With r²SCAN, we obtain for Cd2Zn (Fm-3m) an energy difference (rutile type minus reference structure) of 191 meV/atom.